Simulation summary

Ba4CoNbO8 (Cmmm)
functional: DFT-HSE06
calculated band gap Eg: 3.02 eV

La6Sb3Te2Se (C2/m)
functional: r2SCAN+rVV10
Bader volume averaged over La sites: 24.5 Å³
Bader volume averaged over Sb sites: 43.7 Å³
Bader volume averaged over Te sites: 42.9 Å³
Bader volume averaged over Se sites: 36.5 Å³